Calculated properties

When a Co atom (in C10H9Co2O4; bonded to 3 C and Co, and to 2 Ir of the surface; one of 2 alike) of reacted dicobalt hexacarbonyl tert-butylacetylene (split into C10H9Co2O4 (on Ir), 2 × CO (on Ir) and H (on Ir)) on Ir(111) (clean surface) (surface coverage 0.63 nm⁻²) is calculated with r²SCAN ΔSCF on r²SCAN+rVV10 geometries (remark: its lab check passed, but had no case like this; its calibration, in a metal, may not carry over; other products may be lower; less sure for a transition metal in a compound), the Co 2p3/2 core-level binding energy relative to EF (calibrated against one experimental peak) is 778.68 eV. We ran RPBE ΔSCF on r²SCAN+rVV10 geometries on a surface Co atom (bonded to H and 9 Co; level with the adsorbate-free surface's top heavy atom; one of 2 alike) beside reacted SiH3Cl (split into ClH2Si (on Co) and H (on Co)) on Co(0001) (clean surface) (surface coverage 1.19 nm⁻²) (remark: its lab check passed, but had no case like this; its calibration, in a metal, may not carry over; other products may be lower; about the mean of a spin-split line) and found that its Co 2p3/2 core-level binding energy relative to EF (calibrated against one experimental peak) is 778.16 eV. When a Co atom (in C11H10Co2O5; bonded to 4 C and Co, and to O of the surface) of the adsorbed product of the step CCTBA → CO* + C11H10Co2O5* (CCTBA dissociates at its Co-C bond) on bare monoclinic HfO2(-111) (coverage 0.76 per nm²) is calculated with r²SCAN ΔSCF on r²SCAN+rVV10 geometries (remark: its lab check passed, but had no case like this; its calibration, in a metal, may not carry over; the product may have lower forms; less sure for a transition metal in a compound), the Co 2p3/2 binding energy (referenced to the vacuum level of the adsorbate-free surface, calibrated to one measured line) is 785.96 eV. We ran RPBE ΔSCF on r²SCAN+rVV10 geometries on a surface Co atom (bonded to 7 Si, and to Hf of the adsorbate; 0.6 Å below the adsorbate-free surface's top heavy atom; one of 3 alike) beside intact adsorbed HfCp(NMe2)3 on clean CoSi2(111) surface with Si–Co–Si trilayer termination (surface coverage 0.91 nm⁻²) (remark: its lab check passed, but had no case like this; partly dissociated, with a bond stretched by over 18%; its calibration, in a metal, may not carry over) and found that its Co 2p3/2 core-level binding energy relative to EF (calibrated against one experimental peak) is 778.46 eV. When a Co atom (in C11H10Co2O5; bonded to 5 C, and to Cu of the surface) of the adsorbed product of the step CCTBA → CO* + C11H10Co2O5* (CCTBA dissociates at its Co-C bond) on Cu(111) (clean surface) (surface coverage 1.14 nm⁻²) is calculated with r²SCAN ΔSCF on r²SCAN+rVV10 geometries (remark: its lab check passed, but had no case like this; its calibration, in a metal, may not carry over; the product may have lower forms; less sure for a transition metal in a compound), the Co 2p3/2 core-level binding energy relative to EF (calibrated against one experimental peak) is 779.52 eV.